HSE06@PBE run on ordered Hf0.5Zr0.5PBr, atomically thin sheet, on the lattice of HfZrP2Cl2 (remark: doubtful) finished: EA = 4.13 eV
PBE run on CrAlBr6, atomically thin sheet, on the lattice of CrFeBr6 finished: ionization potential = 6.57 eV